According to r2SCAN+rVV10, a top Al atom (originally bonded to 3 F and 3 O) carrying 2 NMe2 (the surface has 2 F fewer) on fluorinated α-Al₂O₃ (0001) surface with an F coverage of 10.2 nm⁻² (1.37 nm² cell of a rebuilt version of the surface) (remark: the surface has many rebuilt forms, and lower ones may exist) has a distance the Al atom is displaced outwards of 0.16 Å.